o-hafnium(IV) oxide in Pca21, no. 29, N–Ti complex (N_O–Ti_Hf), charge 0, spin 1/2, on the O site with 3 Hf at a mean 2.10 Å, about C1 symmetry, nucleus: Hf with 6 O at 2.03 to 2.24 Å and 1 N at 2.26 Å, 2.26 Å from the atom with the most spin
functional: hybrid DFT (HSE06)
remark: hardly checked against measurements for such a metal; this charge is never the stable one; the electron may be partly the host's own; the isotropic part lacks core polarization
¹⁷⁷Hf A-tensor eigenvalue of smallest magnitude: -15.8 MHz
principal component of A(¹⁷⁷Hf) with the second-largest magnitude: -16.3 MHz
¹⁷⁷Hf A-tensor eigenvalue of largest magnitude: -17.1 MHz